Compound; Symmetry; Theory; Remark; Result
La2N2S2Ti; #139; DFT (LDA); doubtful: the gap is so narrow that the bands may be inverted; hole mass (harmonic mean over directions) 0.234 m_e
Co2Cu3Pt3; #6; hybrid DFT (HSE06); -; theoretical band gap 0.0 eV